Calculated properties

When a NH-decorated O vacancy near the interface of monoclinic HfO2(001) on an amorphous SiO2 layer (0.2 Å into the monoclinic HfO2 from interface 1) is calculated with TASK (remark: one site in one model; a metastable level in HSE06; the same calculation in HSE06 missed its lab check), the thermodynamic transition level ε(+1/0) referenced to the valence band maximum of monoclinic HfO2 is 0.06 eV.